| Formula | Case | Theory | Remark | q (stable for all E$_{F}$ in the bixbyite In$_{2}$O$_{3}$ gap) [e] |
|---|---|---|---|---|
| interstitial hydrogen near the interface between amorphous Al$_{2}$O$_{3}$ and bixbyite In$_{2}$O$_{3}$(001) | site in a-Al$_{2}$O$_{3}$ at 4.9 Å from interface no. 2, bound to 1 O in the +1 state and to 2 Al in the -1 state | r2SCAN | one site in one model; shallow levels aren't counted | 1 |